{"formula": "MoWNb2S4Se4", "sg": "Pmm2", "xc": "HSE03", "calculated band gap [eV]": 0.00}
{"formula": "Cs3RbAs4H4", "sg": "P1", "xc": "PBEsol", "remark": "doubtful: it relaxed to a cell whose proportions differ from the given one's by over 8%", "volume [Å³ per atom]": 26.9}
{"formula": "Al2S3", "sg": "R-3", "xc": "PBEsol", "static dielectric constant": 14.3}
{"formula": "Mo2WAl", "sg": "P4/mmm", "xc": "r2SCAN", "bulk modulus [GPa]": 235}
{"formula": "HfTaSi", "sg": "Ima2", "xc": "PBEsol", "bulk modulus [GPa]": 185}
{"formula": "Ru2CoAl4", "sg": "R-3m", "xc": "SOGGA", "volume [Å³ per atom]": 14.0}
{"formula": "MoRu3Al2", "sg": "P4/mmm", "xc": "SevenNet-l3i5 (machine-learned potential)", "remark": "without LO-TO splitting", "highest zone-center phonon [cm⁻¹]": 342}
{"formula": "Sc3In3AlN7", "sg": "R3m", "xc": "MACE-MPA-0 (machine-learned potential)", "formation energy [eV per atom]": -0.84}
{"formula": "ClI", "sg": "P21/c", "xc": "rVV10", "lowest optical phonon at the zone centre (negative if imaginary) [cm⁻¹]": 10.98}
{"formula": "CaLa2Zn", "sg": "P4/mmm", "case": "under biaxial strain of -1.6% in the (100) plane", "xc": "PBEsol", "lowest optical phonon at the zone centre (negative if imaginary) [cm⁻¹]": 75.00}
{"formula": "Sc6N3SO2", "sg": "C2/m", "xc": "MACE-MPA-0 (machine-learned potential)", "transverse speed of sound in a polycrystal [km/s]": 5.425, "elastic Debye temperature [K]": 775.2}
{"formula": "PbGe3", "sg": "Cmcm", "xc": "BEEF-vdW", "formation energy [eV per atom]": 0.16}